Computed values

- Na2MnSiSe4 (P-4, #81): r2SCANh computed VBM–CBM gap 3.1 eV
- V2GaS4 (I41/amd, #141), [110] axis strained uniaxially by -1%: DFT (r2SCAN) computed VBM–CBM gap 0.0 eV
- HfNb3In2 (P1, #1), biaxial ε∥ = -1%, (001) plane: HSE12+SOC computed VBM–CBM gap 0.0 eV
- ScSi2 (I4/mmm, #139): sX-LDA computed VBM–CBM gap 0.0 eV
- In2SSe2 (P-3m1): TM computed VBM–CBM gap 0.4 eV
- Pb2Cd2S3Se (R3m, #160): GW (G0W0 from r2SCAN) computed VBM–CBM gap 1.2 eV
- FeCoPd5 (R3m, #160): DFT (r2SCAN) computed VBM–CBM gap 0.0 eV
- C13H10N4Se5 (C2, #5): HSE06+D3 (remark: doubtful: the cells may differ in a second way, such as a distortion that only some of them made, so their differences needn't come from the stated change) computed VBM–CBM gap 1.5 eV
- AgTlCoCl4 (I-4, #82), 120-degree spiral spin configuration: hybrid DFT (HSE06) computed VBM–CBM gap 3.8 eV
- Ba2PbBr3I3 (P3, #143): DFT (PBEsol) computed VBM–CBM gap 2.9 eV
- C10H8Cl2AgI2N2 (P-1, #2): r2SCAN+D3(BJ)-ATM (remark: doubtful: a missing or small moment may come from starting with too little spin, or none) computed VBM–CBM gap 0.0 eV
- TiSn2NbSe8 (P3m1, #156), biaxial ε∥ = -2%, (0001) plane: rVV10 computed VBM–CBM gap 0.0 eV
- CdIn3Ir4Rh4Al4 (P-43m, #215): hybrid DFT (HSE06) computed VBM–CBM gap 0.0 eV
- FrCrS2 (R-3m, #166), ↑↑ spin arrangement: r2SCANh computed VBM–CBM gap 2.1 eV
- Na2AgTl3S6 (C2/m, #12): hybrid DFT (HSE06) computed VBM–CBM gap 1.0 eV
- Pt4Ag3 (I4/mmm): DFT (r2SCAN) computed VBM–CBM gap 0.0 eV
- LaIrGa5 (P4/mmm, #123): optB88-vdW computed VBM–CBM gap 0.0 eV
- BaLaBS4 (C2/m, #12): hybrid DFT (HSE06) computed VBM–CBM gap 3.0 eV
- SrMg3PbN4 (P-1, #2), P1-ordered, unlike-pair fraction 27%: hybrid DFT (HSE06) (remark: doubtful: a label or description may not fit the structure that was computed) computed VBM–CBM gap 1.6 eV
- monoclinic Ag2CO3, [100] axis strained uniaxially by -1.5%: DD-r2SCANH computed VBM–CBM gap 2.5 eV [lab value: unstrained Ag2CO3 (monoclinic, P21/m): band gap = 2.5 eV]
- β-quartz SiO2, [0001] axis strained uniaxially by -1.2%: GW (G0W0 from PBE) computed VBM–CBM gap 8.8 eV [lab value: unstrained SiO2 (hexagonal, P3121): band gap = 8.9 eV (direct)]
- Cs2NaCoC6N6 (Fm-3m, #225): WC computed VBM–CBM gap 4.3 eV
- Ti4Mo3 (I4/mmm, #139), lattice parameters set to V4Mo3 values: WC computed VBM–CBM gap 0.0 eV
- Cd3HgTe4 (Fmm2, #42): DFT-LDA computed VBM–CBM gap 0.1 eV [lab value: Cd0.75Hg0.25Te (alloy, F-43m): optical gap = 1.15 eV (film, electrodeposited as x = 0.72, annealed at 300 C with Hg loss, optical absorption)]